First-principles data

| Crystal | Space group | Theory | Result | experimental value |
|---|---|---|---|---|
| Bi$_4$MnFe$_3$O$_{12}$ | P1, triclinic | r²SCAN | calculated density 8.35 g/cm^3; cohesive energy per atom 4.52 eV atom⁻¹ | - |
| Ca$_2$HgZnS$_4$ | I$\bar{4}$2m, tetragonal | r²SCAN | calculated density 3.72 g/cm^3; energy relative to competing phases 216 meV per atom; cohesive energy per atom 3.55 eV atom⁻¹ | - |
| Cu2BeGeS4 | I-4 | r²SCAN | calculated density 4.08 g/cm^3; energy relative to competing phases -1 meV per atom; cohesive energy per atom 4.02 eV atom⁻¹ | - |
| Pb$_2$Mg(BO$_3$)$_2$ | C2/m, monoclinic | r²SCAN | calculated density 7.09 g/cm^3; energy relative to competing phases 30 meV per atom; cohesive energy per atom 5.56 eV atom⁻¹ | - |
| La$_4$Pb$_3$ | I$\bar{4}$3d, cubic | r²SCAN+rVV10 | calculated density 8.14 g/cm^3; energy relative to competing phases -31 meV per atom; cohesive energy per atom 4.59 eV atom⁻¹; DOS(E$_F$) 0.05 per eV per atom | - |
| Hf$_2$AuAl$_3$ | R$\bar{3}$m, rhombohedral | r²SCAN | calculated density 10.19 g/cm^3; energy relative to competing phases -22 meV per atom; cohesive energy per atom 5.08 eV atom⁻¹; DOS(E$_F$) 0.44 per eV per atom | - |
| copper sulfate | Pnma, orthorhombic | r²SCAN | calculated density 3.89 g/cm^3; energy relative to competing phases -62 meV per atom; cohesive energy per atom 4.25 eV atom⁻¹ | density = 3.89 g/cm³ (chalcocyanite, calculated from the cell, X-ray cell), cohesive energy = 2385.2 kJ/mol (298 K) |
| barium superoxide | C2/c, monoclinic | r²SCAN | calculated density 4.63 g/cm^3; energy relative to competing phases 58 meV per atom; cohesive energy per atom 3.89 eV atom⁻¹ | - |